Simulation summary

r2SCAN+rVV10 predicts that H2S adsorbed on α-cristobalite SiO2(101) with 4.9 F per nm² (coverage 0.61 per nm², intact) (remark: not checked against measurements) has an adsorption energy E_ads (negative = exothermic) of -0.25 eV.
r2SCAN+rVV10 predicts that aniline adsorbed on TiN(111), with a full layer of NH in the places of the next N (coverage 1.08 per nm², intact) (remark: not checked against measurements; an idealized termination) has an adsorption energy E_ads (negative = exothermic) of -0.60 eV.
r2SCAN+rVV10//rev-vdW-DF2 gives MoOI3/Mo3Si(110) (Si-terminated) (remark: the same calculation in rev-vdW-DF2 missed its lab check) an E_ads (negative if bound) of -4.29 eV and a formation energy referenced to solid Mo and gas-phase HI, H2O and H2 of -5.11 eV.
rev-vdW-DF2 gives cyclo[C(CH2CH3)(SiH3)CHCHCHCH] adsorbed on Ni/Si-terminated NiSi(111) (remark: this method missed its lab check; some starts fell apart, so it may be short-lived) an E_ads (negative if bound) of -1.75 eV and a formation energy referenced to gas-phase CH4, SiH4 and H2 of 5.47 eV.
r2SCAN+rVV10//rev-vdW-DF2 predicts that adsorbed HCN on Rh(111) (remark: the same calculation in rev-vdW-DF2 missed its lab check; the slab's lower magnetic state isn't used) has an E_ads (negative if bound) of -1.79 eV and a formation energy referenced to gas-phase CH4, NH3 and H2 of 1.79 eV.
RPBE-D3//r2SCAN+rVV10 gives amorphous HfO2 bearing 6.7 OH per nm², with adsorbed HfCl4 (coverage 0.84 per nm², intact) (remark: not checked against measurements; one small patch, and a learned potential made the glass) an adsorption energy E_ads (negative = exothermic) of -2.17 eV.
r2SCAN+rVV10 predicts that SiH2(NHtBu)2 adsorbed on bare CoSi2(111), ending in a Si-Co-Si trilayer (coverage 0.91 per nm², intact) (remark: not checked against measurements; at best metastable, as a reacted form is lower in r2SCAN+rVV10) has an adsorption energy E_ads (negative = exothermic) of -1.04 eV.
r2SCAN+rVV10//rev-vdW-DF2 predicts that SiH3N(CH3)2 adsorbed on Si-terminated TiSi(210) (axes b < c < a) (remark: the same calculation in rev-vdW-DF2 missed its lab check) has an E_ads (negative if bound) of -1.72 eV and a formation energy relative to CH4(g), NH3(g), SiH4(g) and H2(g) of 0.14 eV.
rev-vdW-DF2//r2SCAN+rVV10 gives EtOH adsorbed on bare bixbyite In2O3(111) (coverage 0.56 per nm², intact) an adsorption energy E_ads (negative = exothermic) of -1.03 eV.
ωB97M-V//r2SCAN+rVV10 gives the SiCl4/monoclinic ZrO2(001) adsorption system, bare surface (coverage 0.93 per nm², intact) (remark: not checked against measurements; the surface is metastable, as it has a lower form; at best metastable, as a reacted form is lower in r2SCAN+rVV10) an adsorption energy E_ads (negative = exothermic) of -1.90 eV.
RPBE-D3//r2SCAN+rVV10 predicts that pyridine adsorbed on Ge(100)-(2×1), with one Cl on each dimer atom (coverage 0.78 per nm², intact) (remark: not checked against measurements; a bond of the surface opens) has an adsorption energy E_ads (negative = exothermic) of -0.24 eV.
r2SCAN+rVV10 predicts that CO on the clean rutile SnO2(110) surface (coverage 0.78 per nm², intact) (remark: electrons probably enter the slab's conduction band, so it's sensitive to the cell and method; a lower structure may have been missed; depends on the slab's thickness; a bond of the surface opens) has an adsorption energy E_ads (negative = exothermic) of -0.67 eV.
optB88-vdW//rev-vdW-DF2 predicts that H2 adsorbed on the Mo(110) surface precovered with 10.7 × 10^14 F atoms/cm² (1.12 nm² cell) (remark: the same calculation in rev-vdW-DF2 missed its lab check on clean surfaces; an adsorbed state may be short-lived; the layer has a lower arrangement that the search missed) has an E_ads (negative if bound) of -0.23 eV.
HSE06-D3//r2SCAN+rVV10 predicts that N2O adsorbed on a bare Cu2O(111) slab (coverage 0.81 per nm², intact) (remark: distant slab atoms move, so it may depend on the cell's size; the surface is metastable, as it has a lower form) has an adsorption energy E_ads (negative = exothermic) of -0.71 eV.
rev-vdW-DF2//r2SCAN+rVV10 gives atomic O adsorbed on bare hexagonal La2O3(0001) (coverage 0.83 per nm²) (remark: not checked against measurements) an adsorption energy E_ads (negative = exothermic) of -3.12 eV and an adsorption energy per half O2 molecule consumed, free O2 as reference of -0.04 eV.
r2SCAN+rVV10//rev-vdW-DF2 gives CH3C(CH3)NH adsorbed on the Si-terminated (10-11) surface of hexagonal MoSi2 (remark: the same calculation in rev-vdW-DF2 missed its lab check) an E_ads (negative if bound) of -2.12 eV and a formation energy referenced to gas-phase CH4, NH3 and H2 of 1.40 eV.
r2SCAN+rVV10 gives pyrrole adsorbed on bare cubic TaN(100), distorted (coverage 0.65 per nm², intact) (remark: this method missed its lab check; the thin slab distorts; the surface is metastable, as it has a lower form) an adsorption energy E_ads (negative = exothermic) of -2.02 eV.
r2SCAN+rVV10 in VASP gives AlEt3 adsorbed on bare Si0.5Ge0.5(100), with buckled dimers (p(2×2)) (coverage 0.82 per nm², intact) (remark: this method missed its lab check; one random arrangement of the alloy; counts from the monomer, though the vapour can be largely dimers; at best metastable, as a reacted form is lower in r2SCAN+rVV10) an adsorption energy E_ads (negative = exothermic) of -1.41 eV.
RPA+rSE@PBEsol//r2SCAN+rVV10 gives HfCl4 on an isolated monolayer of MoS2 (coverage 0.72 per nm², intact) (remark: not checked against measurements) an adsorption energy E_ads (negative = exothermic) of -0.46 eV.
r2SCAN+rVV10 gives AlMe2Cl adsorbed on diamond(111), with one H on each top C atom (coverage 1.14 per nm², intact) (remark: not checked against measurements; counts from the monomer, though the vapour can be largely dimers) an adsorption energy E_ads (negative = exothermic) of -0.46 eV.
optB88-vdW//rev-vdW-DF2 gives HN(CH3)2 on the Al/Rh-terminated (110) surface of RhAl (remark: the same calculation in rev-vdW-DF2 missed its lab check) an E_ads (negative if bound) of -1.18 eV and a formation energy referenced to gas-phase CH4, NH3 and H2 of 0.70 eV.
r2SCAN+rVV10 gives NH2 adsorbed on hydroxylated anatase TiO2(001), with 4.7 terminal OH per nm² (coverage 0.78 per nm², intact) (remark: not checked against measurements; the real surface's reconstruction is left out) an adsorption energy E_ads (negative = exothermic) of -0.69 eV.
optB88-vdW//rev-vdW-DF2 predicts that adsorbed CH3CH2NHCH3 on Ir(111) (remark: the same calculation in rev-vdW-DF2 missed its lab check) has an E_ads (negative if bound) of -1.61 eV and a formation energy referenced to gas-phase CH4, NH3 and H2 of 0.82 eV.
rev-vdW-DF2//r2SCAN+rVV10 predicts that Si2H6 on the fully Si–H terminated Si(111) surface (coverage 0.87 per nm², intact) (remark: not checked against measurements) has an adsorption energy E_ads (negative = exothermic) of -0.23 eV.
r2SCAN+rVV10 gives bis(1-dimethylamino-2-methyl-2-propoxo)nickel adsorbed on bare Cu(111) (coverage 0.67 per nm², intact) (remark: this method missed its lab check; partly dissociated, with a bond stretched by over 18%) an adsorption energy E_ads (negative = exothermic) of -1.79 eV.
RPBE//rev-vdW-DF2 predicts that SiH3N(C(CH3)(NCH(CH3)2))(CH(CH3)2) bound to the (0001) facet of Co (remark: the same calculation in rev-vdW-DF2 missed its lab check; some starts fell apart, so it may be short-lived) has an E_ads (negative if bound) of 0.67 eV and a formation energy relative to CH4(g), NH3(g), SiH4(g) and H2(g) of 8.98 eV.
HSE06-D3//r2SCAN+rVV10 predicts that adsorbed ZrCl4 on 4H-SiC(0001):H with every surface Si site bearing one H (coverage 1.02 per nm², intact) (remark: not checked against measurements) has an adsorption energy E_ads (negative = exothermic) of -0.54 eV.
rev-vdW-DF2 predicts that HBr adsorbed on bare Ta(110) (coverage 0.81 per nm², intact) (remark: the same calculation in r2SCAN+rVV10 missed its lab check; at best metastable, as a reacted form is lower in r2SCAN+rVV10) has an adsorption energy E_ads (negative = exothermic) of -0.35 eV.
RPBE//rev-vdW-DF2 gives CO2 adsorbed on Al/Ir-terminated IrAl(110) (remark: the same calculation in rev-vdW-DF2 missed its lab check) an E_ads (negative if bound) of 0.33 eV and a formation energy referenced to gas-phase H2O, CH4 and H2 of 2.35 eV.
rev-vdW-DF2 gives Al(CH3)3 adsorbed on Al/Sc-terminated Al3Sc(111) precovered with 8.6 Cl per nm² (1.16 nm² cell) (remark: this method missed its lab check on clean surfaces) an E_ads (negative if bound) of -0.54 eV.
r2SCAN+rVV10 gives O3 adsorbed on amorphous Al2O3 with 7.2 F per nm² (coverage 0.90 per nm², intact) (remark: not checked against measurements; the gap nearly closes, so it's sensitive to the cell and method; one small patch, and a learned potential made the glass; the surface is metastable, as it has a lower form) an adsorption energy E_ads (negative = exothermic) of -0.79 eV.
rev-vdW-DF2 predicts that SiH3Cl/NbSi2(10-12) (Si-terminated) (remark: this method missed its lab check; some starts fell apart, so it may be short-lived) has an E_ads (negative if bound) of -1.00 eV and a formation energy referenced to gas-phase SiH4, HCl and H2 of -1.76 eV.